Calculated properties

Q: What does DFT (PBEsol) give for the Co–vacancy pair in fcc Au (minimum-energy geometry along the jump path)?
A: The local magnetic moment on the solute atom is 1.8 Bohr magnetons and the defect-induced change in total magnetic moment is 1.7 Bohr magnetons.

Task: estimate the DFT (PBEsol) result for a Re substitutional in hcp Co.
Answer: local magnetic moment on the solute atom -0.4 Bohr magnetons and defect-induced change in total magnetic moment -6.0 Bohr magnetons

Task: estimate the DFT (PBEsol) result for a Mn substitutional in alpha-Ti.
Answer: local magnetic moment on the solute atom 2.8 Bohr magnetons and defect-induced change in total magnetic moment 3.4 Bohr magnetons

Task: estimate the r2SCAN meta-GGA result for a Co substitutional in W (Im3̄m, #229).
Answer: local magnetic moment on the solute atom 1.9 Bohr magnetons and defect-induced change in total magnetic moment 2.4 Bohr magnetons

Q: What does RPBE give for a Cr substitutional in fcc Ir (Fm3̄m, #225)?
A: The local magnetic moment on the solute atom is 1.4 Bohr magnetons and the defect-induced change in total magnetic moment is 0.8 Bohr magnetons.

Task: estimate the RPBE result for a Sn substitutional in bcc Fe (Im3̄m, #229).
Answer: local magnetic moment on the solute atom -0.1 Bohr magnetons and defect-induced change in total magnetic moment -1.5 Bohr magnetons

Task: estimate the DFT (PBEsol) result for Al on Ni's site in Ni (Fm-3m).
Answer: local magnetic moment on the solute atom 0.0 Bohr magnetons and defect-induced change in total magnetic moment -2.6 Bohr magnetons

Task: estimate the r2SCAN meta-GGA result for Cr on Al's site in Al (Fm-3m).
Answer: local magnetic moment on the solute atom 3.0 Bohr magnetons and defect-induced change in total magnetic moment 3.2 Bohr magnetons

Task: estimate the DFT (PBEsol) result for a Mo substitutional in fcc Ag.
Answer: local magnetic moment on the solute atom 2.0 Bohr magnetons and defect-induced change in total magnetic moment 2.7 Bohr magnetons

Task: estimate the DFT (PBEsol) result for the complex formed by a Ti vacancy and Cr at the Ti position in C54 TiSi₂ (minimum-energy geometry along the jump path) (remark: not checked against measurements).
Answer: local magnetic moment on the solute atom 0.0 Bohr magnetons and defect-induced change in total magnetic moment 0.0 Bohr magnetons